formula; symmetry; case; method; remark; result
Mg3Ca; P63/mmc; (10-11) face, 11.8 Å thick; r²SCAN; -; vacuum work function 3.52 eV
Si5C; P-3m1; -; HSEsol; -; DOS within ~0.4 eV of EF 0.035 states/eV per atom
Bi2SrO6; P-31m; point defect Nb_Bi, 16.7% Nb doping; TASK; -; median energy of optical excitations 7.871 eV
Ni2Ir5Fe2; C2/m; (001) face, 11.1 Å thick; r²SCAN; not the ground state; "DOS within ~0.2 eV of EF 1.026 states/eV per atom; spin polarization ratio near the Fermi energy -9.02 %; largest on-site spin moment 3.364 Bohr magnetons"
AuPtCa2N; P4/mmm; point defect Pt_Au^{0}, vs. pure elements, 30 atoms/cell; r2SCAN+SOC; -; formation energy 0.14 eV
IrMgRbCl6; P312; (11-20) face, 9.4 Å thick; TASK; -; ionization energy 6.47 eV
Ga5InTeSe5; -; 2D sheet; HISS; -; "calculated largest energy gap near the Fermi level 2.914 eV; calculated energy gap between occupied and unoccupied states 2.914 eV"
Cu2AlBS4; I-4; (100) surface, 12.7 Å film; MS1; doubtful: the cells may differ in a second way, such as a distortion that only some of them made, so their differences needn't come from the stated change; ionization energy 5.84 eV